DFT results

TaMoSe$_4$, 2D sheet, -2.4% in-plane biaxial strain by PBE → E$_{vac}$ − E$_F$ 5.50 eV
FeZrPTe$_2$, 2D sheet by WC (remark: doubtful) → E$_{vac}$ − E$_F$ 4.78 eV
Mn2GeO2, sheet by AM05 → E$_{vac}$ − E$_F$ 4.38 eV
MoSeTe, 2D sheet, at the lattice parameters of HfSeTe by LDA (remark: doubtful) → E$_{vac}$ − E$_F$ 5.09 eV